DFT results

| Formula | Space group | Case | Theory | Strain along the (001) plane normal [%] |
|---|---|---|---|---|
| Mn6SiGeC2 | I-42m, no. 121 | +3% biaxial strain in the (001) plane | r2SCAN | -1.120 |
| BaZnSb2 | P4/nmm, no. 129 | +0.8% biaxial strain in the (001) plane | r2SCAN | -0.662 |
| Nb2Si3C5 | I-4m2, no. 119 | -3.6% biaxial strain in the (001) plane | r2SCAN | 3.003 |
| CdSc2Zr | P4/mmm, no. 123 | +0.75% biaxial strain in the (001) plane | r2SCAN | -0.993 |
| Sc5Ag4In | P4/mmm | +2.25% biaxial strain in the (001) plane | r2SCAN | -2.756 |
| Hf2GeSiO8 | I-4 | +1.5% biaxial strain in the (001) plane | r2SCAN | -1.232 |
| Y2RePt3Si4 | P-4m2, no. 115 | +4.5% biaxial strain in the (001) plane | r2SCAN | -4.073 |
| WCo2Zn | P4/mmm | -0.8% biaxial strain in the (001) plane | r2SCAN | 1.045 |
| Sc5SiTe4 | I4/m, no. 87 | +4.5% biaxial strain in the (001) plane | r2SCAN | -1.569 |
| Pt5NiPdSi2 | I-4m2 | -0.5% biaxial strain in the (001) plane | r2SCAN | 0.701 |
| CoPd4Ni2Cu | P4mm, no. 99 | +1% biaxial strain in the (001) plane | PBEsol | -1.433 |
| SrAg2Si2 | I4/mmm | +2% biaxial strain in the (001) plane | r2SCAN | -1.705 |